Q: What does HSE06 give for Zn substituting for Si in Sc3SiTe2 (C2/m) (1 in 6)?
A: The substitution energy is 1.8 eV.

Q: What does HSE06 give for Pb substituting for Sb (4-fold site) in BaPdZnSb2 (Cmme) (1 in 12)?
A: The substitution energy is 0.5 eV.

Q: What does PBEsol give for a Sn dopant on a Ga site (SnGa) (site 5 of 6) in In2Ga6P7As (R3m) (1 out of 18)?
A: The substitution energy is 1.5 eV.

Q: What does r2SCAN give for a S dopant on a N site (SN) in Ti4C3N (Pm-3m) (1 out of 4) (remark: doubtful)?
A: The substitution energy is 2.3 eV.

Q: What does PET-OMAD-S (machine-learned potential) give for a W dopant on a Mo site (WMo) (next to 2 Mo, 5 Se and 1 Te) in ordered MoSe1.5Te0.5 (Pm) (1 out of 8) (remark: doubtful: it includes the strain energy of another functional's geometry)?
A: The substitution energy is 0.3 eV.

Task: estimate the r2SCAN+D3(BJ)-ATM result for a Zn dopant on an Al site (ZnAl) in Ga3AlP2As2 (P-4m2) (1 out of 4).
Answer: substitution energy 1.4 eV

Task: estimate the r2SCAN+rVV10 result for Ta substituting for V in VNi3Se4 (P-43m) (1 in 4).
Answer: substitution energy 0.3 eV

Q: What does PET-MAD-S 1.6 (machine-learned potential) give for a Ga dopant on an In site (GaIn) (next to 4 As) in In5AlP4As2 (P-4m2) (1 out of 20)?
A: The substitution energy is -0.1 eV.